Ca₃V₂O₈ (space group C2/c, No. 15); r2SCAN+U; density: 3.50 g/cm³; energy above competing phases: -7 meV/atom [observed: Ca3V2O8 (II, trigonal, R3c): density 3.172 g/cm³]
Cu₃PS₄ (space group I4̄2m, No. 121); r2SCAN meta-GGA; net magnetic moment: 0.0 μB per atom
ScSeS (space group P-1); perturbation theory (r2SCAN); electronic permittivity, as AMSET was given it: 9.5
TiV2 (space group P6/mmm); r2SCAN meta-GGA (remark: the magnetic order is undecided); largest atomic moment: 0.45 μB; magnetisation: 0.15 T; size of the spin polarisation at Fermi level: 16 %; lead of parallel spins over the best other order: 3 meV per magnetic atom
Pd₃SnO₈ (space group C2/m, No. 12); r2SCAN meta-GGA; density: 4.75 g/cm³; energy above competing phases: 60 meV/atom; cohesive energy: 3.93 eV/atom
CuInHfSe₃ (space group Cmcm, No. 63); r2SCAN+rVV10; shear modulus: 26 GPa; Young's modulus: 66 GPa
LiMn₃Te₄ (space group Pm3̄m, No. 221); r2SCAN meta-GGA; formation energy: -0.6 eV per atom
Ca₂CdAs₂ (space group Cmc2₁, No. 36); HSE06 hybrid DFT; formation energy: -1.0 eV per atom
Sc₂ON (space group P4/nmm, No. 129); r2SCAN meta-GGA; shear modulus: 144 GPa; Young's modulus: 348 GPa
Sb₄Te₃ (space group R3̄m, No. 166); r2SCAN+D4; volume: 31 Å³ per atom
Bi₂NiO₆ (space group Pbcn, No. 60); r2SCAN meta-GGA; density: 8.56 g/cm³; energy above competing phases: 73 meV/atom; cohesive energy: 3.88 eV/atom
La2AgAuO6 (space group C2/m); r2SCAN meta-GGA; volume: 15 Å³ per atom
La₂GaGe₂ (space group C2/m, No. 12); r2SCAN meta-GGA; net magnetic moment: 0.0 μB per atom
Cs₂CdSnTe₄ (space group Fddd, No. 70), temperature: 300; Boltzmann equation in r2SCAN+rVV10; mean lattice thermal conductivity in r2SCAN with dispersion forces at 300 K: 0.34 W/(m K); lattice thermal conductivity in its worst direction at 300 K by the Boltzmann equation in r2SCAN: 0.26 W/(m K); ratio of the best direction's lattice thermal conductivity to the worst's at 300 K by the Boltzmann equation in r2SCAN: 1.95; mean width of the phonons, as a share of their frequency, at 300 K by the Boltzmann equation in r2SCAN: 4.33 %; share of the lattice thermal conductivity that is tunnelling between modes at 300 K by the Boltzmann equation in r2SCAN: 25.12 %
Nb5C4N (space group P-6m2); anisotropic Eliashberg theory in r2SCAN; superconducting temperature by anisotropic Eliashberg theory in r2SCAN: 5.4 K
Bi₂Sb₂Te₃ (space group R3̄m, No. 166); r2SCAN+rVV10; shear modulus: 22 GPa; Young's modulus: 53 GPa
Cu3AgBe2 (space group Imm2); r2SCAN meta-GGA; shear modulus: 59 GPa; Young's modulus: 155 GPa
Ti₄NbC₃N₂ (space group R3m, No. 160); r2SCAN meta-GGA; formation energy: -1.3 eV per atom
Ag₄Sn₃ (space group R3̄m, No. 166); DFT (PBEsol); computed band gap: 0.0 eV
In₂Al₃BiSb₄ (space group R3m, No. 160), (112̄0) surface plane; r2SCAN+rVV10; ionization potential: 4.8 eV
SnP2 (space group P-421m), temperature: 900, bands: hse06, carriers: holes, doping: 19; phonons at Γ and the response to a field (r2SCAN+rVV10); static permittivity, as AMSET was given it: 16.4; polar phonon's effective energy: 31 meV
CdPtTe₂Cl₂ (space group P3̄m1, No. 164); r2SCAN+rVV10; shear modulus: 15 GPa; Young's modulus: 38 GPa
SrLaAlSiO₆ (space group F4̄3m, No. 216), (210) surface plane; r2SCAN meta-GGA; surface energy: 1.7 J/m²
Mg₈Ni₃Mn₂O₁₃ (space group P1̄, No. 2), temperature: 300; Boltzmann equation in PET-OMat, on a structure that the potential relaxed and DFT didn't (remark: without scattering by spins); mean lattice thermal conductivity at 300 K by the Boltzmann equation in a learned potential: 9.60 W/(m K); lattice thermal conductivity in its best direction at 300 K by the Boltzmann equation in a learned potential: 10.24 W/(m K); lattice thermal conductivity in its worst direction at 300 K by the Boltzmann equation in a learned potential: 8.43 W/(m K); ratio of the best direction's lattice thermal conductivity to the worst's at 300 K by the Boltzmann equation in a learned potential: 1.21; mean lattice thermal conductivity with one isotope of each element at 300 K by the Boltzmann equation in a learned potential: 9.75 W/(m K); lattice thermal conductivity along a at 300 K by the Boltzmann equation in a learned potential: 10.17 W/(m K)